Calculated properties

formula; case; theory; remark; result
gas-phase protolysis Pt(MeCp)(CH3)3 + CH3C(O)OH → Pt(CH3C(O)O)(MeCp)(CH3)2 + CH4; -; ωB97M-V//ωB97X-D3(BJ); this method missed its lab check on transition metals' reaction enthalpies; "enthalpy of reaction at 298 K -22.5 kJ/mol; free enthalpy of reaction ΔrG at 100 °C and 1 bar -6.0 kJ/mol; free enthalpy of reaction ΔrG at 200 °C and 1 bar -1.6 kJ/mol; free enthalpy of reaction ΔrG at 300 °C and 1 bar 2.9 kJ/mol; free enthalpy of reaction ΔrG at 400 °C and 1 bar 7.3 kJ/mol"
gas-phase reaction HfCl4 + SiH3OSiOSiH3 → Hf(SiCl(OSiH3)2)Cl3; "second reactant: a molecular model of a twofold Si, which is a silylene; surface modeled: silica"; ωB97M-V//ωB97X-D3(BJ); "not checked against measurements; the new group bends back onto the metal, which a surface may not allow"; "enthalpy of reaction at 298 K -42.7 kJ/mol; free enthalpy of reaction ΔrG at 100 °C and 1 bar 18.8 kJ/mol; free enthalpy of reaction ΔrG at 200 °C and 1 bar 36.4 kJ/mol; free enthalpy of reaction ΔrG at 300 °C and 1 bar 54.0 kJ/mol; free enthalpy of reaction ΔrG at 400 °C and 1 bar 71.5 kJ/mol"
gas-phase reaction between Ti(CH₃)Cl₃ and OH yielding Ti(CH₂)Cl₃ and H₂O by abstraction; -; ωB97M-V//ωB97X-D3(BJ); this method missed its lab check on transition metals' reaction enthalpies; "enthalpy of reaction at 298 K -74.2 kJ/mol; free enthalpy of reaction ΔrG at 100 °C and 1 bar -85.8 kJ/mol; free enthalpy of reaction ΔrG at 200 °C and 1 bar -88.5 kJ/mol; free enthalpy of reaction ΔrG at 300 °C and 1 bar -91.2 kJ/mol; free enthalpy of reaction ΔrG at 400 °C and 1 bar -93.7 kJ/mol"
the gas-phase abstraction Cu(Me-amd) + NH2 → Cu(CH3NC(CH2)NCH3) + NH3; Me-amd: N,N'-dimethylacetamidinate; r2SCAN-D4//ωB97X-D3(BJ); the same calculation in ωB97M-V missed its lab check on transition metals' reaction enthalpies; enthalpy of reaction at 298 K -52.0 kJ/mol
the gas-phase oxidative addition RhH(CO)3 + CH3CH2I → RhH(C2H5)I(CO)3; -; PW6B95-D3(BJ)//ωB97X-D3(BJ); the same calculation in ωB97M-V missed its lab check on transition metals' reaction enthalpies; enthalpy of reaction at 298 K -49.4 kJ/mol
the gas-phase oxidative addition NiCl2 + CH3CH2I → Ni(C2H5)Cl2I; -; CCSD(T)//ωB97X-D3(BJ); "the same calculation in ωB97M-V missed its lab check on transition metals' reaction enthalpies; spin-contaminated; a ground state's spin is unsure; a species has a lower, rearranged form"; enthalpy of reaction at 298 K 67.7 kJ/mol
addition OsO₄(g) + HF(g) → OsO₃(OH)F(g); -; CCSD(T)//ωB97X-D3(BJ); not checked against measurements; enthalpy of reaction at 298 K 63.2 kJ/mol
MoCl₃I + HI → MoCl₂I₂ + HCl (gas-phase protonolysis); -; ωB97M-V//ωB97X-D3(BJ); this method missed its lab check on transition metals' reaction enthalpies; "enthalpy of reaction at 298 K -3.5 kJ/mol; free enthalpy of reaction ΔrG at 100 °C and 1 bar -2.5 kJ/mol; free enthalpy of reaction ΔrG at 200 °C and 1 bar -2.0 kJ/mol; free enthalpy of reaction ΔrG at 300 °C and 1 bar -1.4 kJ/mol; free enthalpy of reaction ΔrG at 400 °C and 1 bar -0.8 kJ/mol"
NbF₄I + HI → NbF₃I₂ + HF (gas-phase protonolysis); -; r2SCAN-D4//ωB97X-D3(BJ); the same calculation in ωB97M-V missed its lab check on transition metals' reaction enthalpies; enthalpy of reaction at 298 K 42.8 kJ/mol
the gas-phase protolysis GeCl4 + CH3C(O)OH → GeCl3OC(CH3)(O) + HCl; -; PBE0-D3(BJ)//ωB97X-D3(BJ); -; enthalpy of reaction at 298 K 34.7 kJ/mol
homogeneous gas reaction in which Pt(CH₂CHCH₂)₂ and BH₃ swap ligands to yield PtH(CH₂CHCH₂) and BH₂CH₂CHCH₂; -; r2SCAN-D4//ωB97X-D3(BJ); not checked against measurements; enthalpy of reaction at 298 K 83.3 kJ/mol
homogeneous gas reaction in which WH₂Cl₃ and SiH₄ swap ligands to yield WH₃Cl₂ and SiH₃Cl; -; ωB97M-V//ωB97X-D3(BJ); "not checked against measurements; a structure keeps a stray imaginary mode; strong spin-orbit coupling is left out"; "enthalpy of reaction at 298 K 14.9 kJ/mol; free enthalpy of reaction ΔrG at 100 °C and 1 bar 12.7 kJ/mol; free enthalpy of reaction ΔrG at 200 °C and 1 bar 11.5 kJ/mol; free enthalpy of reaction ΔrG at 300 °C and 1 bar 10.2 kJ/mol; free enthalpy of reaction ΔrG at 400 °C and 1 bar 8.8 kJ/mol"
gas-phase protolysis Ru(CH3)Cp(CO)2 + HCl → Ru(CH3)Cl(CO)2 + CpH; -; r2SCAN-D4//ωB97X-D3(BJ); the same calculation in ωB97M-V missed its lab check on transition metals' reaction enthalpies; enthalpy of reaction at 298 K 100.2 kJ/mol
homogeneous gas reaction in which IrCl(CO)₃ and Al(C₂H₅)₃ swap ligands to yield Ir(C₂H₅)(CO)₃ and Al(C₂H₅)₂Cl; -; CCSD(T)//ωB97X-D3(BJ); not checked against measurements; enthalpy of reaction at 298 K -65.4 kJ/mol
the gas-phase ligand exchange WH(CH3)5 + BH3 → WH2(CH3)4 + BH2CH3; -; PBE0-D3(BJ)//ωB97X-D3(BJ); not checked against measurements; enthalpy of reaction at 298 K -69.8 kJ/mol
homogeneous gas reaction in which TaH₂I₃ and SiH₄ swap ligands to yield TaH₃I₂ and SiH₃I; -; PBE0-D3(BJ)//ωB97X-D3(BJ); not checked against measurements; enthalpy of reaction at 298 K 80.3 kJ/mol